With r2SCAN+rVV10, we obtain for the reaction H2S → SH* + H* (dissociative adsorption) on Mo(110) with a 0.5 ML p(2×1) O overlayer in threefold hollow sites (1.12 nm² slab cell) a Bader charge of the reacting Mo atom at the transition state of 0.71 e, a Bader charge of the reacting O atom at the transition state of -1.14 e, a Bader charge of the reacting S atom at the transition state of -0.30 e and a Bader charge of the reacting H atom at the transition state of 0.36 e.

Calculations on the reaction MoO2Br* + H2 → MoHO2* + HBr on methyl-functionalized amorphous SiO2 representing SiOCH (Si-CH3 density 2.8 nm⁻², OH density 1.4 nm⁻²) after the surface reaction O-H* + MoO2Br2 → O-MoO2Br* + HBr (lateral cell area: 1.45 nm²) with r2SCAN+rVV10 (remark: one patch of a glass that a learned potential made; the slab may have a lower form) yield a Bader charge of the reacting Mo atom at the transition state of 2.51 e and a Bader charge of the reacting Br atom at the transition state of -0.29 e.

Calculations on the reaction Mo(NMe2)4 → Mo(NMe2)3* + NMe2* (Mo(NMe2)4 = tetrakis(dimethylamido)molybdenum) at a full inhibitor layer of bis(dimethylamino)dimethylsilane (bound by SiMe2(NMe2)2 → SiC4H12N* + C2H6N*; 1.3 per nm²), less one molecule per cell, on bare W(110) (1.48 nm² cell) with r2SCAN+rVV10 (remark: the inhibitors move aside, over an unknown barrier) yield a Bader charge of the reacting Mo atom at the transition state of 1.20 e and a Bader charge of the reacting N atom at the transition state of -1.18 e.